crystal; space group; system; method; result
CaSbSc (001); I4/mmm; thickness t = 16.0 Å; mBEEF; theoretical band gap 0.00 eV
zirconium(IV) silicate; I4₁/amd; Sc_{Zr}, 25% Sc-doped; r2SCAN; "lattice constant a 6.614 Å; lattice constant c 6.003 Å; mean distance from the doped site to its 8 nearest neighbours 2.226 Å; change in volume per atom -0.043 %"
RuNi2Cu2Al5; -; (110) film, about 8 Å thick (on the ordered crystal's own axes), with Ti for the outermost Al; r2SCAN; work function 4.26 eV
CsPO3; Pnma; neutral Cs vacancy, 40-atom cell; HSE06; "theoretical widest gap near the Fermi level 6.380 eV; theoretical gap between filled and empty levels 0.000 eV; net spin moment of the cell 1 μB; largest spin moment on one atom 0.106 μB"